Calculations on the band of the torsion of OH bonded to Ga (one mode per cell) at the reacting site after the step O-HfCl3* + H2O → O-HfCl2(OH)* + HCl (earlier: HfCl4 binds at O-H and loses Cl as HCl) on amorphous InGaZnO$_4$ surface with 6.9 OH groups per nm² (lateral cell size 1.2 nm²) with DFT (PBEsol) (remark: such values missed their lab check in r2SCAN+rVV10; one small patch, and a learned potential made the glass; other bonds also changed, which the equation doesn't show; the product may have lower forms) yield a harmonic vibrational frequency of 464 cm-1.

Calculations on the band of the bend of OH bonded to two Hf (the 2nd highest in wavenumber of 7 such; one mode per cell) at the reacting site before the step O-H* + O-Hf(OH)3* → (O)2Hf(OH)2* + H2O (earlier: HfCl4 binds at O-H and loses Cl as HCl, then H2O replaces the grafted group's Cl with OH, releasing HCl (three times)) on hydroxylated monoclinic HfO2(-111), with 2.3 terminal OH and 2.3 bridging OH per nm² (1.3 nm² cell) with DFT (PBEsol) (remark: such values missed their lab check in r2SCAN+rVV10) yield a harmonic vibrational frequency of 1038 cm-1.

Calculations on the band of the rock of SiH3 bonded to Si (mixed with the rock of SiH3 bonded to Ge; 2 modes per cell) at the reacting site after the step Si2H6(g) → SiH3* + SiH3* (at two bonded surface atoms (bare Si and bare Ge)) on Si(110) covered with hydrogen except at the reacting site (lateral cell size 1.3 nm²) with rev-vdW-DF2 (remark: the product may have lower forms) yield an intensity-weighted band center in the harmonic approximation of 511 cm-1.

With DFT (PBEsol), we obtain for the band of the symmetric N-C stretch of CH3 bonded to N (one mode per cell) at the reacting site before the step NMe2* + H* → HNMe2 (earlier: HNMe2 dissociates at a bond to H) on adsorbate-free Ir(111) (lateral cell size 1.0 nm²) (remark: such values missed their lab check in r2SCAN+rVV10) a harmonic vibrational frequency of 918 cm-1.

With DFT (PBEsol), we obtain for the band of the O-H stretch of weakly hydrogen-bonded OH bonded to Ga and Si (one mode per cell) at the reacting site after the step O-SiMe3* + GaMe3 → O-GaMe2* + SiMe4 (earlier: SiMe3(NMe2) binds at O-H and loses NMe2 as HNMe2) on α-cristobalite SiO$_2$(101) surface with 4.9 single silanol groups per nm² (lateral cell size 1.6 nm²) (remark: such values missed their lab check in r2SCAN+rVV10; the product may have lower forms) a harmonic vibrational frequency of 3380 cm-1.

Calculations on the band of the N-H stretch of hydrogen-bonded NH bonded to two Si (one mode per cell) at the reacting site before the step O-H* + SiMe3(NMe2) → O-SiMe3* + HNMe2 on β-Si$_3$N$_4$(0001) (OH: 6.0 nm⁻², NH: 6.0 nm⁻²) (lateral cell size 1.5 nm²) with rev-vdW-DF2 (remark: such values missed their lab check in r2SCAN+rVV10) yield a harmonic vibrational frequency of 3279 cm-1.

With r2SCAN meta-GGA, we obtain for Ga-site B paired with interstitial Ga in hexagonal gallium nitride (charge 0, Cs symmetry, local vibrational mode: the 4th highest of 4, in a phonon gap) (remark: its lab check passed, but had no case like this) a harmonic frequency of 366 cm-1 and a harmonic wavenumber ν̃ after ¹¹B → ¹⁰B isotope substitution of the defect boron atom of 379 cm-1.

With rev-vdW-DF2, we obtain for the band of the rock of CH3 bonded to three Ru (the higher in wavenumber of 2 such; one mode per cell) at the reacting site after the step AlMe3 → AlMe2* + Me* on (2×2)-O/Ru(0001), 0.25 ML in hcp hollow sites (lateral cell size 1.0 nm²) (remark: such values missed their lab check in r2SCAN+rVV10; the product may have lower forms) a harmonic vibrational frequency of 651 cm-1.

With DFT (PBEsol), we obtain for the band of the Mo-C stretch of C bonded to Mo and O (mixed with the skeletal bend at C bonded to Mo and O; 2 modes per cell) at the reacting site after the step Mo(CO)6 → Mo(CO)5* + CO* on adsorbate-free W(110) (lateral cell size 1.1 nm²) (remark: such values missed their lab check in r2SCAN+rVV10; the product may have lower forms) an intensity-weighted band center in the harmonic approximation of 428 cm-1.

Calculations on the band of the antisymmetric deformation of CH3 bonded to Al (2 modes per cell) at the reacting site after the step AlMe2(OiPr) → AlMe(OiPr)* + Me* on adsorbate-free Mo(110) (lateral cell size 1.1 nm²) with DFT (PBEsol) (remark: such values missed their lab check in r2SCAN+rVV10; the product may have lower forms) yield an intensity-weighted band center in the harmonic approximation of 1365 cm-1.

Calculations on the band of the antisymmetric N-C stretch of CH3 bonded to N (the higher in wavenumber of 2 such; 2 modes per cell) at the reacting site after the step N-H* + Hf(NMe2)4 → N-Hf(NMe2)3* + HNMe2 on AlN(10-10) passivated with one NH$_2$ group on every outermost Al and one H atom on every outermost N (lateral cell size 0.9 nm²) with r²SCAN+rVV10 (remark: noisy force constants; the product may have lower forms) yield an intensity-weighted band center in the harmonic approximation of 1171 cm-1 and a harmonic wavenumber after deuteration (H → D) of 1169 cm-1.

With HSE06 at r²SCAN's lattice, we obtain for O-site N paired with an Y-site vacancy in cubic yttria (charge 0, C1 symmetry, local vibrational mode: the only one, mainly a stretch of O-N) (remark: its lab check passed, but had no case like this) a harmonic frequency of 1521 cm-1.

With PBEsol at r²SCAN's lattice, we obtain for Ga-site Si paired with Ga-site Zn in cubic gallium arsenide (charge 0, Cs symmetry, local vibrational mode: the 2nd highest of 3) an ω$_{harm}$ (64-site cell, 1 k-point) of 367 cm-1.

Calculations on B on Si's site next to N on O's site in Si2N2O [Cmc21] (charge +2, C1 symmetry, local vibrational mode: the 2nd highest of 2) with r2SCAN meta-GGA (remark: its lab check passed, but had no case like this; the ground state's spin is unsure) yield a harmonic frequency of 1397 cm-1, a harmonic vibrational frequency with the defect's ¹⁴N replaced by ¹⁵N of 1379 cm-1, a harmonic wavenumber ν̃ after ¹¹B → ¹⁰B isotope substitution of the defect boron atom of 1401 cm-1 and an ω$_{harm}$ (¹⁴N → ¹⁵N at an N 1.28 Å from the defect N) of 1376 cm-1.

With DFT (PBEsol), we obtain for the band of the wag of CH2 bonded to two C (one mode per cell) at the reacting site after the step Ru(chd)(CO)3 → Ru(chd)(CO)2* + CO (chd = 1,3-cyclohexadiene) on hydroxyl-terminated α-Al$_2$O$_3$(0001) (15.3 μ-OH/nm²) (lateral cell size 1.4 nm²) (remark: such values missed their lab check in r2SCAN+rVV10; the product may have lower forms) a harmonic vibrational frequency of 1285 cm-1.

Calculations on the band of the antisymmetric deformation of CH3 bonded to N (mixed with the umbrella of CH3 bonded to N; 4 modes per cell) at the reacting site after the step SiMe3(NMe2) → SiMe3* + NMe2* on bare hexagonal La2O3(0001) (1.2 nm² cell) with DFT (PBEsol) (remark: such values missed their lab check in r2SCAN+rVV10; the product may have lower forms) yield an intensity-weighted band center in the harmonic approximation of 1419 cm-1.